Crystal & Symmetry & Theory & Remark & Magnetization M [μB per atom] \\
\hline
SrCa2AsN & Pnma, no. 62 & r²SCAN & - & 0.00 \\
K7NbSiSe8 & P-4, no. 81 & r²SCAN & - & 0.00 \\
Ce3Sc4CuZn2 & P4/mmm, no. 123 & PBE & - & 0.00 \\
KTl2CrCl6 & R-3, no. 148 & r²SCAN & - & 0.30 \\
Heusler Ru2MnSb & - & r2SCAN+rVV10 & - & 0.00 \\
β-Zn2V2O7 & C2/m & r2SCAN+U & - & 0.00 \\
Ba3Er4O9 & R32, no. 155 & HSE06 & 4f moments left out & 0.00 \\
K3Mo2Cl9 & R3, no. 146 & r2SCAN+U & - & 0.00 \\
LuMg2Rh4Bi & R-3m & r²SCAN & - & 0.00 \\
K3Ba2Pd2Cl11 & I4/mmm & r2SCAN+rVV10 & - & 0.00 \\
CsCa2Br5 & I4/mcm & r2SCAN+rVV10 & - & 0.00 \\
LiMn3Pt & P212121 & r²SCAN & - & 0.00 \\
HgWO4 & C2/c, no. 15 & r2SCAN+rVV10 & - & 0.00 \\
Bi2HgTe4 & P63mc, no. 186 & r2SCAN+rVV10 & - & 0.00 \\
RbTl3Te4 & C2/m, no. 12 & PBEsol & - & 0.00 \\
K2AgVSe4 & Fddd & PBE & - & 0.00 \\
antiperovskite Sr3PbO & - & r²SCAN & - & 0.00 \\
LiTaNbO5(OH) & P1, no. 1 & r2SCAN+rVV10 & - & 0.00 \\
CuCoSe2Br4 & C2 & r2SCAN+rVV10 & - & 0.00 \\
Na2Ag3O4 & C2/m, no. 12 & r²SCAN & - & 0.00 \\
Tl2HgSnTe4 & I-42m, no. 121 & r²SCAN & - & 0.00 \\
MgAu4Sn5 & R3m & r²SCAN & - & 0.00 \\
SrGe2O5 & Cmce, no. 64 & HSE06 & - & 0.00 \\
EuAl2Te4 & I422 & PBE & - & 0.00 \\
ZrVB4 & Cmmm, no. 65 & r²SCAN & - & 0.00 \\
CaAlGe & P-6m2 & r²SCAN & - & 0.00 \\
ScAlN2 & I41/amd, no. 141 & HSEsol & - & 0.00 \\
Y3Pd4Ga7 & Immm, no. 71 & r²SCAN & - & 0.00 \\
SrOsO2N & Ima2, no. 46 & r²SCAN & - & 0.00 \\
Lu2CoGe2 & C2/m, no. 12 & r²SCAN & - & 0.00 \\
L21 Ni2CuSn & - & PBE & - & 0.00 \\
CaSc5Al2 & Amm2, no. 38 & PBE & - & 0.10 \\